First-principles data

At the r²SCAN+SOC level, B₂AsBi (space group R3m, No. 160) (remark: doubtful: the gap is so narrow that the bands may be crossed or inverted) shows a calculated smallest direct gap of 0.076 eV.
According to MS1, ZnCdAl4O8 (space group F-43m) (at 8 GPa) has a calculated smallest direct gap of 3.920 eV.
According to HSE06, CaSc2SiO6 (space group Cc) has a density of 3.347 g/cm³, a mean distance to the nearest neighbour of 1.861 Å, a lattice constant a of 10.77 Å, a lattice constant b of 8.971 Å, a lattice constant c of 5.497 Å and a β of the conventional cell of 108.3 °.
At the r²SCAN+D3(BJ)-ATM level, CuBiS (space group P1, No. 1) shows a volume of 23.3 Å³/atom.